Task: estimate the ωB97X-D3(BJ) result for gaseous Zn(MeCp) (name: (methylcyclopentadienyl)zinc).
Answer: ZPE 3.030 eV

Q: What does ωB97X-D3(BJ) give for gaseous GeF2(OH)2⁺ (doublet, cation of: difluorodihydroxygermane)?
A: The ZPE is 0.828 eV, the lowest normal-mode frequency (harmonic) is 34 1/cm and the max. harmonic vib. freq. is 3789 1/cm.

Q: What does ωB97X-D3(BJ) give for gaseous AlH(SiMe3)⁻ (singlet, anion of: hydrido(trimethylsilyl)aluminium)?
A: The ZPE is 3.139 eV.

Q: What does ωB97X-D3(BJ) give for gaseous ZnCl2(OH2)⁺ (doublet, cation of: aquadichlorozinc)?
A: The ZPE is 0.731 eV, the lowest normal-mode frequency (harmonic) is 62 1/cm and the max. harmonic vib. freq. is 3852 1/cm.